Calculations on the gas-phase ligand exchange Ru(EtCp)(dmpd) + AlCl3 → Ru(dmpd)Cl + Al(EtCp)Cl2 (dmpd: 2,4-dimethylpentadienyl) with transition-state theory with Eckart tunneling on r2SCAN-D4//ωB97X-D3(BJ) (remark: not checked against measurements; in ωB97M-V at 300 °C it's limited by the products' separation, so only an upper bound; a lower saddle may exist; the pair may be trapped as a complex) yield a log10 of the rate constant in cm³ molecule⁻¹ s⁻¹ (100 °C, high-pressure limit) of -33.2, a log10 of the rate constant in cm³ molecule⁻¹ s⁻¹ (200 °C, high-pressure limit) of -27.8, a log10 of the rate constant in cm³ molecule⁻¹ s⁻¹ (300 °C, high-pressure limit) of -24.3 and a log10 of the rate constant in cm³ molecule⁻¹ s⁻¹ (400 °C, high-pressure limit) of -21.9.
Calculations on a C atom (bonded to 2 H, C and Al; one of 3 alike) of intact adsorbed AlEt3 on F-covered Si(100)-p(2×1) with all dimers doubly occupied (one F per dimer Si) (coverage 0.85 per nm²) with HSE06 ΔSCF on r2SCAN+rVV10 geometries (remark: its lab check passed, but had no case like this; at best metastable, as a reacted form is lower) yield a core-level C 1s binding energy (from the vacuum level of the adsorbate-free surface, calibrated to one measured line) of 288.30 eV.
With PBEsol on rescaled r2SCAN geometries, we obtain for a free-standing (110) slab, 1.44 nm thick, of RuSi (Pm-3m) (7 atomic layers, 300 K, current along [001]) (remark: not checked against measurements) a ballistic conductance per width (Fermi level shifted by -0.2 eV) of 13.7 G₀/nm, a ballistic conductance per width (Fermi level shifted by -0.1 eV) of 13.5 G₀/nm, a ballistic conductance per width (Fermi level shifted by +0.1 eV) of 12.6 G₀/nm and a ballistic conductance per width (Fermi level shifted by +0.2 eV) of 12.2 G₀/nm.
Calculations on a Ge atom (in GeH3O3; bonded to 2 H and O, and to O of the surface) of the adsorbed product of the step O-GeH3* + O3 → O-GeH2(OOOH)* (earlier: Ge2H6 binds at O-H and loses GeH3 as GeH4; GeH3 = germyl) on α-cristobalite SiO2(101) with 4.9 single silanols per nm² (coverage 0.61 per nm²) with r2SCAN+rVV10 (remark: the product may have lower forms) yield a bond length Ge-H of 1.52 Å, a bond length Ge-O of 1.80 Å, a bond length Ge-O (to the surface) of 1.77 Å and a height above the adsorbate-free surface's top heavy atom of 1.2 Å.
With RPBE//rev-vdW-DF2, we obtain for the reaction Ru(EtCp)2* → Ru(cyclo[C(CHCH3)CHCHCHCH])(EtCp)* + H* on Ru(0001) precovered with 7.5 CO per nm² (1.59 nm² cell) (remark: any barrier to entering the layer is left out) an energy of the transition state relative to the gas-phase reactant of 2.44 eV.
Calculations on dissociation of adsorbed ZrBr4 into ZrBr3* and Br* on Al-terminated ZrAl3(110) (D0₂₃ structure) with harmonic transition-state theory on r2SCAN+rVV10//rev-vdW-DF2 (remark: the same calculation in rev-vdW-DF2 missed its lab check on barriers) yield a log10 of the forward rate constant in s⁻¹ (200 °C) of 3.1, a log10 of the forward rate constant in s⁻¹ (300 °C) of 4.8, a log10 of the forward rate constant in s⁻¹ (400 °C) of 6.0, a log10 of the backward rate constant in s⁻¹ (300 °C, per site at unit coverages) of 7.6 and a log10 of the reaction probability per collision from the gas (300 °C) of 0.0.
With r2SCAN+rVV10, we obtain for a surface N atom (bonded to 2 H and Si, and to Ni of the adsorbate; 0.1 Å below the adsorbate-free surface's top heavy atom; one of 2 alike) beside the adsorbed product of the step N-H* + NiCp2 → N-Ni(C5H5)* + CpH on β-Si3N4(0001) with 6.0 NH2 and 6.0 NH per nm² (coverage 0.67 per nm²) (remark: the product may have lower forms) a shortest bond length N-H of 1.02 Å, a longest bond length N-H of 1.03 Å, a bond length N-Si of 1.78 Å and a bond length N-Ni (to the adsorbate) of 1.88 Å.
With r2SCAN on r2SCAN+rVV10 geometries, we obtain for a surface Al atom (bonded to 4 N, and to Ga of the adsorbate; 1.0 Å below the adsorbate-free surface's top heavy atom) beside reacted GaEt3 (split into C4H10Ga (on Al and N) and C2H5 (on Al)) on bare AlN(10-10) (coverage 1.08 per nm²) (remark: other products may be lower) a Bader charge of Al (ground state) of 2.40 e and a Bader charge of Al (with the core hole, counting its charge) of 2.69 e.